Simulation summary

Ca2V(HPO4)2(PO4)·H2O (C2/c, monoclinic) | HSE06 | size of the largest magnetic moment inside any vanadium atomic sphere: 1.55 μ_B
MnSr2BaBr8 (P2/m, monoclinic) | HSE06 | size of the largest magnetic moment inside any manganese atomic sphere: 4.58 μ_B
FeGeF4 (C2/c, monoclinic) | HSE06 | size of the largest magnetic moment inside any iron atomic sphere: 3.39 μ_B
UCs2Br2F4 (Immm, orthorhombic) | HSE06 | size of the largest magnetic moment inside any uranium atomic sphere: 1.62 μ_B